Calculated properties

[r2SCAN+rVV10] LiZnGaSi3S3 [No. 10]: formation energy = -0.7 eV per atom
[r2SCAN+U] PbLa7Cu16O32 [No. 1]: density = 6.75 g/cm³, energy above competing phases = 14 meV/atom
[HSE] Sr7PbO8 [Fm-3m]: calculated band gap = 3.8 eV
[r²SCAN] tungsten diboride [No. 187]: density = 12.26 g/cm³, energy above competing phases = 22 meV/atom, cohesive energy = 7.12 eV/atom, states at Fermi level = 0.21 per eV per atom; vs expt.: WB2 (hexagonal): density 12.75 g/cm³
[r2SCAN+rVV10] Cd2I3 [P-3m1]: density = 5.54 g/cm³, energy above competing phases = 22 meV/atom, cohesive energy = 2.02 eV/atom
[HSE] Na3CuMgMo3O12 [No. 206]: calculated band gap = 2.6 eV
[r²SCAN] Sc4GeS3 [No. 58]: shear modulus = 64 GPa, Young's modulus = 158 GPa
[r²SCAN] fct CoPt(2 0 1): surface energy = 2.0 J/m²
[r²SCAN] Sm3NiAlO7 [No. 173]: density = 7.10 g/cm³, energy above competing phases = 36 meV/atom
[r2SCAN+rVV10] Cd4Te2SeS [No. 160]: density = 5.55 g/cm³, energy above competing phases = 38 meV/atom, cohesive energy = 2.61 eV/atom
[r²SCAN] Fe2TaSi [No. 225]: formation energy = -0.3 eV per atom
[r2SCAN, against HSE06's band edges] In2Ga4O9 [No. 165], Zn replacing Ga: defect's deepest level, from the nearer band edge = 1.09 eV, dopant acceptor level above the valence-band top = 1.09 eV
[r2SCAN+rVV10] SnSbTeSeI(0001) [No. 150]: ionization energy = 5.4 eV
[the study of adsorption in HSE06+D4 (starting from r2SCAN+rVV10's structures)] PdPt3Sn4S4(0 1 0) [No. 29], slab: large: adsorption energy of CO by HSE06+D4 = -0.85 eV
[r2SCAN+rVV10] Na5VWSe8 [No. 5]: density = 4.05 g/cm³, energy above competing phases = 40 meV/atom, cohesive energy = 3.63 eV/atom
[r²SCAN] Ti2TaAu2N2 [P63/mmc], (0001) surface: work function = 4.3 eV